Simulation summary

V3PdCu (space group I4mm)
functional: HSEsol
theoretical bandgap: 0.00 eV

Chevrel-phase Mo6BiSe8, neutral V_Se (3-fold site), 30-atom supercell, referenced to the pure elements
functional: PBEsol
defect formation energy: 2.85 eV

Ti2TaCu6 (space group P6/mmm), Li substituting for Cu, 8.33% Li
functional: HSE06
electronic DOS in a window of about ±0.4 eV centered on the Fermi energy: 0.432 states/eV per atom

AgCoF4(010) surface (space group Cmmm), 7.2 Å slab
functional: PBEsol+U
remark: not the ground state
max. atomic spin moment m_s: 3.163 μ_B

KLuO2 (space group R-3m), (11-20) surface, 10.1 Å film
functional: HSE06
theoretical bandgap: 3.39 eV

Ba2ScBiO6 (space group R-3), neutral O vacancy, 30-atom cell, from the pure elements
functional: PBEsol
defect formation energy: 2.17 eV

Ta4Ga2N (space group Pbam), (100) surface, 10.8 Å film
functional: rev-vdW-DF2
remark: doubtful: it includes the strain energy of another functional's geometry
γ_surf: 2.86 J m⁻²

Nb2GaN (space group P63/mmc)
functional: HSE06
remark: doubtful: it includes the strain energy of another functional's geometry
enthalpy of formation: -0.77 eV per atom

L12 Fe3Ge, Re_Ge, 1-in-8 replacement
functional: PBEsol
remark: doubtful
electronic DOS in a window of about ±0.4 eV centered on the Fermi energy: 0.992 states/eV per atom
spin polarisation near the Fermi level: -41.17 %
cell spin magnetic moment: 46.01 μ_B
max. atomic spin moment m_s: 2.134 μ_B

bismuth indate(001) surface (space group Pnma), 11.2 Å slab
functional: vdW-DF3-opt2
theoretical E_g (direct): 2.288 eV

YSc4Hf(010) surface (space group Amm2), 9.8 Å slab
functional: SevenNet-l3i5 (machine-learned potential)
γ_surf: 1.02 J m⁻²

CdVO3 (space group Pnma), (100) surface, 14.3 Å film
functional: r2SCAN+D3(BJ)
valence band maximum below the vacuum level: 3.99 eV

TiVGe (space group P4/nmm), Sn_Ge, 1-in-8 replacement
functional: HSE06
electronic DOS in a window of about ±0.4 eV centered on the Fermi energy: 0.425 states/eV per atom

Rb2RuCl4Br2(100) surface (space group I4/mmm), 7.1 Å slab
functional: r2SCAN
valence band maximum below the vacuum level: 6.09 eV

YGaN2 (space group P3m1), (11-20) surface, 7.0 Å film
functional: rVV10
valence band maximum below the vacuum level: 3.91 eV

SrAgAlGa5 (space group P4mm)
functional: HSE12s
remark: doubtful: the cell and its end members may not have kept one structure
ΔE_mix vs. P4/mmm SrAgAl6 and P4/mmm SrAgGa6: 11.57 meV per atom